transition-state theory on ωB97M-V//r2SCAN+rVV10 run on non-crystalline HfO2 with 6.7 surface OH groups per square nanometer, reaction O-H* + HfCl4 → O-HfCl3* + HCl at a full inhibitor layer of 1,2-ethanedithiol (bound by ethanedithiol + OH* → C2H5S2* + H2O; 3.3 per nm²), less one molecule per cell,, 1.19 nm² supercell, gas pressure 10 Pa (remark: not checked against measurements; an unconfirmed saddle; one patch of a glass that a learned potential made; with estimated vibrations) finished: Arrhenius activation energy of the reaction from the adsorbed state (250 °C) = 1.12 eV, log10 of the rate constant of the reaction from the adsorbed state in s⁻¹ (250 °C) = 2.3, log10 of the reaction probability per collision (250 °C) = -0.5